Simulation summary

Compound & Space group & Case & Method & Remark & Result \\
\hline
interstitial O at the coincidence interface of Si-terminated NiSi2(111) with Ti-terminated TiN(111) & - & solute coverage 1 atom per 0.88 nm², 7:12 coincidence cell, 10.9° rotation, TiN strained -2.8% and -2.8% & r2SCAN meta-GGA & not checked against measurements; an idealized interface, with no sites tried inside the TiN; the conductor would break within itself first & free-surface segregation energy from an interstitial site in bulk NiSi2 (negative if bound) (solute on the TiN fracture surface) -4.50 eV \\
one layer of pseudomorphic Ir on Ru(0001) & - & - & r2SCAN+rVV10 & the added element's arrangement is assumed & work function 5.51 eV \\
SiO2 on Si(110) & - & interstitial H (charge +1; 3.0 Å into the amorphous SiO2 from the interface; nearest its centre are H at 0.0 Å, O at 1.0 Å and O at 1.8 Å) in a stack & PBEsol on HSE06 geometries & atoms' shifts narrowly missed their lab check; one small model of the interface & initial-state O 1s binding-energy shift caused by the defect (one atom 2.8 Å from the defect's centre, the 2nd highest in value of 3 sorts there) 0.90 eV; initial-state O 1s binding-energy shift caused by the defect (one atom 2.8 Å from the defect's centre, the highest in value of 3 sorts there) 1.02 eV; initial-state Si 2p binding-energy shift caused by the defect (one atom 2.8 Å from the defect's centre) 0.70 eV; initial-state Si 2p binding-energy shift caused by the defect (one atom 2.9 Å from the defect's centre) 0.74 eV; initial-state O 1s binding-energy shift caused by the defect (one atom 3.1 Å from the defect's centre) 0.61 eV; initial-state O 1s binding-energy shift caused by the defect (one atom 3.2 Å from the defect's centre) 0.84 eV \\
Heusler Pd2ScAl & - & single-crystalline, specularity parameter p = 0, average over crystal orientations & r2SCAN + a Boltzmann size-effect model & not checked against measurements; its bulk resistivity comes from a calculation that missed its lab check; the lattice has imaginary phonons at 295 K in one or more functionals & thin-film resistivity at 295 K (5 nm thick) 32.0 μΩ cm; thin-film resistivity at 295 K (10 nm thick) 26.3 μΩ cm; thin-film resistivity at 295 K (20 nm thick) 23.5 μΩ cm; thin-film resistivity at 295 K (50 nm thick) 21.9 μΩ cm \\
Pca2_1 HfO2 (001) slab in vacuum (6 cation layers) & - & c as the polar axis, 1×2 supercell of area 52 Å², positive and negative faces capped with 2 OH⁻ and 2 H⁺ respectively, 1 Hf replaced by Zr in the cation layer nearest the positive face & one-shot HSE06 on r2SCAN+rVV10 orbitals and geometries & the same calculation in r2SCAN+rVV10 missed its lab check & segregation energy from the film's middle (negative if favorable) -0.058 eV per Zr \\
regular In-O bonding site near the all-amorphous interface of HfO2 on In2O3 & - & 1.1 Å into the amorphous In2O3 from interface 2, total charge 0, reaction: In-O + H2 → In-H + H-O & r2SCAN + harmonic transition-state theory & one path at one site in one model; an end point may not be fully relaxed; only H's modes are counted; no tunnelling; not checked against measurements & kinetic isotope effect on the forward rate, hydrogen over deuterium (at 125 °C) 2.6; kinetic isotope effect on the forward rate, hydrogen over deuterium (at 400 °C) 2.2; kinetic isotope effect on the reverse rate, hydrogen over deuterium (at 125 °C) 3.3; kinetic isotope effect on the reverse rate, hydrogen over deuterium (at 400 °C) 2.2 \\
amorphous InGaZnO4 (cooled at 270 K/ps) & - & O atom (bonded to 1 In, 1 Ga and 1 Zn at 1.82 to 2.06 Å), defect-free, quenched sample 5 & HSE06 on r2SCAN geometries & such values missed their lab check; a learned potential made the glass & quadrupole coupling C_Q of ¹⁷O 6.45 MHz \\
the gas-phase reaction BH2Me → BH + CH4 & - & - & r2SCAN-D4//PBE0-D3(BJ) & not checked against measurements; the program warned about an electronic state & reaction enthalpy at 298 K 371.9 kJ/mol \\
(Ca, Si)-codoped w-AlN with Ca on 8.33% and Si on 8.33% of cation sites & - & Al40Ca4Si4N48 SQS (one configuration), (0001) film strained biaxially by +2%, homogeneous +P to -P or reverse switching through the layered hexagonal structure & r2SCAN meta-GGA & not checked against measurements & switching barrier 328.4 meV per formula unit; energy of the reversed state relative to the start, with the dopants left in place 2.6 meV per formula unit; spontaneous polarization (half the charge switched along c) 123.4 μC/cm² \\
gas-phase electron-impact dissociative ionization IrFCl3 + e⁻ → Cl⁺ + IrFCl2 + 2e⁻ & - & - & B2GP-PLYP-D3(BJ)//ωB97X-D3(BJ) & not checked against measurements & thermochemical threshold energy at 0 K 15.31 eV \\
uncovered (110) face of molybdenum & - & C atom (in CH3; bonded to 3 H, and to 3 Mo of the surface) of the adsorbed product of the step OMe* → O* + CH3* (earlier: OMe is adsorbed alone), 0.89 nm⁻² coverage & RPBE ΔSCF on r2SCAN+rVV10 geometries & the product may have lower forms & core-level C 1s binding energy (from the Fermi level, calibrated to one measured line) 284.18 eV \\
a bilayer of PtSSe (S-Pt-Se from the bottom) on H-MoTe2 in AbA CaB stacking & - & sites lettered from the bottom, anions in capitals, strained to a common lattice & DFT-LDA & not checked against measurements & valence band maximum relative to the vacuum above -4.794 eV; conduction band minimum relative to the vacuum above -4.393 eV \\
AlN, layered hexagonal, buckling suppressed by constraint, cation-site dopants Zn (16.7%) and Si (16.7%) & - & fully relaxed, single Al32Zn8Si8N48 SQS & r2SCAN meta-GGA & not checked against measurements & lattice constant a 3.283 Å; lattice constant c 4.217 Å \\
clean AlN(10-10) & - & surface N atom (bonded to 2 Al, and to W of the adsorbate; 0.2 Å above the adsorbate-free surface's top heavy atom; one of 2 alike) beside reacted WF6 (split into F4W (on Al and N) and 2 × F (on Al)), 1.08 nm⁻² coverage & PBEsol ΔSCF on r2SCAN+rVV10 geometries & its lab check passed, but had no case like this; other products may be lower & core-level N 1s binding energy (from the vacuum level of the adsorbate-free surface, calibrated to one measured line) 402.09 eV; core-level N 1s binding-energy shift (relative to the substrate's own line) 0.73 eV \\
bare (001)-oriented monoclinic HfO2 surface & - & ordered monolayer of the phosphonic acid C6H7O3P (R-PO(OH)2 → RPO3H* + H*, R = phenyl, H* on a surface anion), coverage 2.53 molecules nm⁻², 2 per surface cell & r2SCAN+rVV10 on rev-vdW-DF2 geometries & this kind of calculation missed its lab check; such changes were mostly too negative; protons moved, so the layer isn't quite the equation's product; includes a rearrangement of the surface & change in work function on coating (the step in the vacuum level, with no band bending) -2.33 eV \\
tetragonal Ti2N & P42/mnm, tetragonal & Al interstitial defect & RPBE on r2SCAN geometries & not checked against measurements & solution energy (against bulk Al) 4.49 eV \\
O-terminated TiN(111) (1 ML of O on the sites of the next N layer, with H on one third of the O atoms) & - & C atom (in C6H20N3Sn, which has no bond to the surface; bonded to 3 H and N; one of 6 alike) of reacted Sn(NMe2)4 (split into C6H20N3Sn (with H2 from the slab, with no bond to the surface) and C2H7N (with H from the slab, with no bond to the surface)), 1.08 nm⁻² coverage & PBEsol ΔSCF on r2SCAN+rVV10 geometries & not checked against measurements; an idealized termination; other products may be lower; the hole is probably overscreened in this small cell & core-level C 1s binding-energy shift (relative to C bonded to 3 H and N in gaseous Sn(NMe2)4, after adding the adsorbate-free surface's work function) -0.99 eV \\
gaseous Hf(C13H21)(C7H7) (C13H21 has SMILES CC(C)(C)c1cc[c-](C(C)(C)C)c1, C7H7 has SMILES C1=CC=C[CH-]C=C1) & - & from the crystal with space group P21/c, 4 formula units per primitive cell, hypothetical packing copied from the Zr analogue & rev-vdW-DF2 & - & dipole moment 2.61 D; mean Hf-C bond length 2.377 Å \\
scandium-doped ZrO2 in the polar Pca2_1 phase, Sc on 6.25% of cation sites with compensating V_O on 1.56% of O sites & - & (111)-oriented film at +2% biaxial strain, single Zr30Sc2O63 special quasirandom structure & DFT-LDA & not checked against measurements & theoretical band gap (counting any defect levels) 3.45 eV \\
amorphous indium gallium zinc oxide with an atomic ratio of In:Ga:Zn = 2:1:1 & - & O atom (bonded to 2 In and 2 Zn; 3.32 Å from the defect) at interstitial H (charge -1; as a hydroxyl; nearest metals Ga at 2.3 Å, Zn at 2.5 Å, In at 2.7 Å, In at 2.8 Å and Zn at 2.8 Å) & r2SCAN meta-GGA & not checked against measurements; a learned potential made the glass; it may ionize in a larger cell; metals trap two of the electrons, and in HSE06 such forms are almost never as stable as charge +1; includes a lasting rearrangement of the glass; without the cell's charged background, about 0.2 eV higher per unit of positive charge; with the core hole its sign may differ & initial-state O 1s binding-energy shift (relative to its element's mean in the defect-free film) 0.21 eV; initial-state O 1s binding-energy shift (relative to the same atom without the defect) 0.13 eV \\
CHCC adsorbed on Cu(111) & - & - & rev-vdW-DF2 & this method missed its lab check & formation energy (against CH4(g) and H2(g)) 5.99 eV \\
(101) face of alpha-cristobalite SiO2 carrying 4.9 hydroxyls per square nanometre as single silanols & - & C atom (bonded to 3 H and C; 1.6 Å above the adsorbate-free surface's top heavy atom; one of 2 alike) of intact adsorbed GaEt3, 0.61 nm⁻² coverage & r2SCAN ΔSCF on r2SCAN+rVV10 geometries & not checked against measurements & core-level C 1s binding-energy shift (relative to C bonded to 3 H and C in gaseous GaEt3) -0.94 eV; initial-state part of the C 1s shift (relative to C bonded to 3 H and C in gaseous GaEt3) -0.23 eV; final-state (screening) part of the C 1s shift (relative to C bonded to 3 H and C in gaseous GaEt3) -0.71 eV \\
WC & P-6m2 & WC-type structure, in shear on (10-10) along [-12-10], other stresses relaxed & r2SCAN meta-GGA & - & strain normal to the plane (at 1.4% shear strain) 0.0 %; strain normal to the plane (at 3.5% shear strain) 0.1 %; strain normal to the plane (at 7% shear strain) 0.5 %; strain normal to the plane (at 10.5% shear strain) 1.1 %; strain normal to the plane (at 14% shear strain) 1.8 %; strain normal to the plane (at 17.5% shear strain) 2.7 % \\
a-SiN:H with 20 at.% H (Si44N62H26 model) & - & reaction Si-H + H2 → Si-H + H2 of one molecule with one Si-H bond, reaction at the bond whose TS lies lowest of those examined & PBE0-D3(BJ) on r2SCAN+rVV10 geometries & barely checked against measurements; the glass is a bond-switching model; probably about 0.2 eV too low, to judge by coupled cluster on molecules & activation barrier (from the molecule's lowest state beside the bond) 1.80 eV \\
one Ir atom on free-standing graphene with a six-atom hole (one ring) whose 6 rim atoms are replaced by O & - & - & r2SCAN+rVV10 & this method missed its lab check & energy relative to the free atom (at the transition state for passing through) -0.25 eV; energy relative to bulk Ir (at the transition state for passing through) 7.34 eV; energy relative to an adatom on the pristine sheet (at the transition state for passing through) 0.95 eV \\
amorphous indium gallium zinc oxide with an atomic ratio of In:Ga:Zn = 1:3:2 & - & O vacancy (charge +1; the missing O was bonded to 3 Ga; nearest metals Ga at 1.9 Å, Ga at 1.9 Å, Ga at 2.1 Å, Ga at 3.5 Å and Ga at 3.6 Å) & HSE06 hybrid DFT & not checked against measurements; a learned potential made the glass & energy relative to the mean of the two neighbouring charge states (positive if this form is never stable) 0.98 eV \\
amorphous gallium zinc oxide with an atomic Ga:Zn ratio of 1:2 & - & Zn atom (bonded to 4 O; 3.31 Å from the defect) at an O vacancy (charge 0; the missing O was bonded to 2 Ga and 2 Zn; nearest metals Ga at 1.6 Å, Ga at 1.7 Å, Zn at 2.6 Å, Zn at 2.8 Å and Zn at 3.3 Å) & LAK on r2SCAN geometries & such values missed their lab check; a learned potential made the glass; includes a lasting rearrangement of the glass & quadrupole coupling C_Q of ⁶⁷Zn 24.2 MHz \\
the gas-phase ligand exchange RhCl3 + AlH(CH3)2 → RhHCl2 + Al(CH3)2Cl & - & - & CCSD(T)//ωB97X-D3(BJ) & not checked against measurements; a ground state's spin is unsure; a large T1 diagnostic & reaction enthalpy at 298 K -192.1 kJ/mol \\
β-Si3N4(0001) substrate with reactive-site densities of 6.0 NH2/nm² and 6.0 NH/nm² & - & reaction N-HfCl3* + NH3 → N-HfCl2(NH2)* + HCl (co-reactant's ligand exchange; following N-H* + HfCl4 → N-HfCl3* + HCl; the grafted Hf is bonded to one N and three NH2 of the surface), surface supercell of 1.50 nm² & transition-state theory on r2SCAN+rVV10 & this method missed its lab check on barriers; the products lie above the transition state & log10 of the rate of crossing the barrier in s⁻¹ (from the gas at 1 Torr, per free site, 100 °C) -10.7; log10 of the rate of crossing the barrier in s⁻¹ (from the gas at 1 Torr, per free site, 200 °C) -8.0; log10 of the rate of crossing the barrier in s⁻¹ (from the gas at 1 Torr, per free site, 300 °C) -6.2; log10 of the rate of crossing the barrier in s⁻¹ (from the gas at 1 Torr, per free site, 400 °C) -5.0; log10 of the rate constant of crossing the barrier in s⁻¹ (from the adsorbed state, 100 °C) -7.4; log10 of the rate constant of crossing the barrier in s⁻¹ (from the adsorbed state, 200 °C) -3.4 \\
gas-phase reaction W(OEt)5 → WH(OEt)4 + MeCHO & - & - & PBE0-D3(BJ) & not checked against measurements & reaction enthalpy at 298 K 179.0 kJ/mol; reaction entropy at 298 K and 1 bar 187 J/(mol K) \\
the gas-phase dissociative ionization e⁻ + GaH(NMe3) → GaH⁺ + NMe3 + 2 e⁻ & - & - & r2SCAN-D4//ωB97X-D3(BJ) & not checked against measurements & thermochemical threshold energy at 0 K 9.01 eV \\
CH3CO* dissociation to CH2CO* + H* at the (111) surface of rhodium & - & - & rev-vdW-DF2 & not checked against measurements & reaction energy (each species adsorbed separately) 0.13 eV \\